Computed values

According to r²SCAN, TiV5Au2 [P-4m2] has a free-carrier plasma energy without interband screening of 2.38 eV, a smallest principal Drude plasma energy ħω_p of 1.94 eV, a ħω of the lowest plasmon of 13.84 eV, a LSPR quality factor −ε′/ε″ (λ = 633 nm) of 0.10, an absorptance averaged over the solar spectrum in the opaque limit of 38 % and a fraction of daylight transmitted by a 10-nm-thick film of 16 %.
According to r2SCAN+rVV10, Sn2MnSbSe5 [Cmc21, #36] has a main component Vzz of the EFG tensor at Mn of 1.75 ×10²¹ V/m², a Mn-site field-gradient asymmetry parameter of 0.96, a Mn quadrupolar coupling constant CQ (absolute value) of 13.9 MHz, a frequency of the uppermost Mn NQR line of 3.71 MHz, a main component Vzz of the EFG tensor at Sb of -8.17 ×10²¹ V/m² and a Sb-site field-gradient asymmetry parameter of 0.14.